DFT results

1. Mn2GdF8 (I-42m, tetragonal): PBE+U magnetic moment 1.46 μB per atom
2. Mn2SeSO8 (Amm2, orthorhombic), (001) plane strained biaxially by +2%: r2SCAN magnetic moment 0.83 μB per atom
3. Ru2CeCaO6 (R32, rhombohedral), at 2 GPa: SCAN magnetic moment 0.20 μB per atom
4. Mo2MnFe (P4/mmm): LDA magnetic moment 0.48 μB per atom